Formula  Symmetry  Theory  Remark  Energy of mixing from PrCo2B2 and PrCu2B2 in the I4/mmm structure [meV/atom]
B2 Co1 Cu1 Pr1  F222, no. 22  PBEsol+SOC  doubtful: the cell and its end members may not have kept one structure  133.4